Computed values

With r²SCAN ΔSCF on r²SCAN+rVV10 geometries, we obtain for a surface W atom (bonded to 10 W, and to N of the adsorbate; level with the adsorbate-free surface's top heavy atom) beside reacted NF3 (split into N (on W) and 3 × F (on W)) on clean W(110) (coverage = 0.88/nm2) (remark: its lab check passed, but had no case like this; other products may be lower) a core-level W 4f7/2 binding energy (from the Fermi level, calibrated to one measured line) of 31.31 eV, a core-level W 4f7/2 binding-energy shift (relative to the substrate's own line) of -0.08 eV, an initial-state part of the W 4f7/2 shift (relative to the substrate's own line) of 0.05 eV and a final-state (screening) part of the W 4f7/2 shift (relative to the substrate's own line) of -0.13 eV.